Simulation summary

NaNbOCl4 [C2] was studied in r²SCAN+D3(BJ), where its lowest optical phonon at the zone centre (negative if imaginary) equals -46.59 cm⁻¹, its mean electronic relative permittivity equals 3.523 and its long-wavelength refractive index (mean over directions) equals 1.877.
Ag2CuPS4 [I-4] was studied in HSE06, where its mean electron mass equals 0.24 m_e.